DFT results

amorphous InGaZnO4, O atom (bonded to 2 Ga and 2 Zn; 3.23 Å from the defect) at interstitial H (charge -1; as a hydroxyl; nearest metals Zn at 2.4 Å, In at 2.6 Å, In at 2.6 Å, Zn at 2.8 Å and In at 3.2 Å) by r2SCAN meta-GGA (remark: not checked against measurements; a learned potential made the glass; it may ionize in a larger cell; metals trap two of the electrons, and in HSE06 such forms are almost never as stable as charge +1; includes a lasting rearrangement of the glass; without the cell's charged background, about 0.2 eV higher per unit of positive charge; with the core hole its sign may differ) → initial-state chemical shift of the O 1s binding energy from its mean in the defect-free film -0.04 eV, defect-induced initial-state shift in the O 1s binding energy of the same atom 0.06 eV